Simulation summary

Cl1 O2 Sb1 Sr1 (#11) was studied in WC (remark: doubtful: it includes the strain energy of another functional's geometry), where its E_form equals -2.14 eV/atom.
Within DFT (r2SCAN), a lithium-for-copper substitution (site 1 of 2) in Cu6 Ga1 In1 (#187) (1 in 36) is found to have a substitution energy E_sub of -0.34 eV.
Within DFT-PBEsol, the (100) surface of ZrCoBC (P4/nmm) (10.1 Å film) is found to have a work function Φ of 4.43 eV.
Within DFT (r2SCAN), a (001)-oriented film of Eu1 O4 V1 (about 11 Å thick) is found to have a theoretical band gap of 0.27 eV.
A zinc-for-aluminum substitution in Al1 Co1 Ru1 Ta1 (#216) (1 in 8) was studied in DFT (r2SCAN), where its average DOS within approximately ±0.4 eV of the Fermi level equals 0.337 states/eV per atom, its spin polarization ratio near the Fermi energy equals 95.22 %, its net spin magnetisation per cell equals 7 μB and its largest local magnetic moment (spin contribution) equals 1.131 μB.
A nickel-for-gold substitution (4-fold site) in Au3 Ba1 Ge1 (#12) (1 in 18) was studied in SevenNet-l3i5 (machine-learned potential), where its substitution energy E_sub equals 0.73 eV.
A neutral Sb-on-Cu antisite in Gd3Cu3Sb4 (I-43d) (40-atom cell, from the pure elements) was studied in MACE-MPA-0 (machine-learned potential), where its ΔE_f equals 1.75 eV.
The (001) facet of foordite SnNb2O6 (11.1 Å film) was studied in DFT (r2SCAN), where its EA equals 4.42 eV.
A niobium-for-iron substitution in CuAl2-type FeSn2 (1 in 8) was studied in r2SCAN+rVV10 (remark: not the ground state), where its average DOS within approximately ±0.4 eV of the Fermi level equals 0.523 states/eV per atom, its spin polarization ratio near the Fermi energy equals -20.62 %, its net spin magnetisation per cell equals 14.64 μB and its largest local magnetic moment (spin contribution) equals 2.569 μB.
W2IrRh5 (Amm2) was studied in DFT-PBEsol, where its θ_D from elastic constants equals 444.5 K.
Within DFT-PBEsol, VCr8 (I4/mmm) is found to have an average DOS within approximately ±0.2 eV of the Fermi level of 0.587 states/eV per atom, a polycrystalline shear modulus in the Voigt-Reuss-Hill approximation of 127.8 GPa, a VRH Young's modulus of 331.8 GPa, a c11 of 520.9 GPa, a c12 of 151.9 GPa and a c13 of 147.8 GPa.
Within rMS-RPBEl, neutral antisite gallium on the niobium sublattice in Ga1 Nb2 Zn3 (#166) (24-atom cell, from the pure elements) (remark: doubtful: it includes the strain energy of another functional's geometry) is found to have a ΔE_f of 1.76 eV.
Mg1 Pt3 (#65) was studied in optB86b-vdW, where its average DOS within approximately ±0.4 eV of the Fermi level equals 0.669 states/eV per atom.
The (100) facet of Ga4 In1 Sb5 (#82) (4.9 Å film) was studied in HISS+SOC, where its EA equals 4.23 eV.
Within v2-sregTM, the (100) facet of Al1 Au1 (#62) (9.3 Å film) is found to have a work function Φ of 4.31 eV.
Cu1 Ir1 Ru1 (#129) was studied in MACE-MPA-0 (machine-learned potential), where its c44 equals 145.9 GPa, its Poisson's ratio (Hill) equals 0.275, its polycrystalline longitudinal sound velocity equals 5.182 km s⁻¹, its v_t (polycrystal) equals 2.889 km s⁻¹ and its θ_D from elastic constants equals 402.0 K.
Neutral antisite gallium on the antimony sublattice (site 7 of 7) in Ga1 In6 Sb7 (#1) (28-atom cell, from the pure elements) was studied in MACE-MPA-0 (machine-learned potential), where its ΔE_f equals 0.68 eV.
Within BEEF-vdW, neutral interstitial calcium in Ca3 Fe1 N3 (#176) (28-atom cell, from the pure elements) (remark: doubtful: it includes the strain energy of another functional's geometry) is found to have a ΔE_f of 1.63 eV.
Within hybrid DFT (HSE06), Ir3PtAl4 (Pmmm) is found to have an average DOS within approximately ±0.4 eV of the Fermi level of 0.187 states/eV per atom.
Within PET-OMat-S (machine-learned potential), the (101) facet of Cu2 Ni1 Zn3 (#123) (10.4 Å film) is found to have an E_surf of 1.38 J/m².
Within MACE-MPA-0 (machine-learned potential), Al2 Mn1 Re3 (#38) is found to have a v_t (polycrystal) of 2.868 km s⁻¹ and a θ_D from elastic constants of 396.8 K.
A neutral Au-on-Rh antisite in Y3Rh2AuIn3 (P31m) (27-atom cell) was studied in HISS, where its average DOS within approximately ±0.4 eV of the Fermi level equals 0.488 states/eV per atom.
Within DFT (r2SCAN), Li substituting for Ag in hcp Ag (P63/mmc) (4.17% Li) (remark: doubtful) is found to have an average DOS within approximately ±0.4 eV of the Fermi level of 0.230 states/eV per atom.
Within hybrid DFT (HSE06), C6 Mo1 Si2 Ta3 (#156) is found to have an average DOS within approximately ±0.4 eV of the Fermi level of 0.309 states/eV per atom.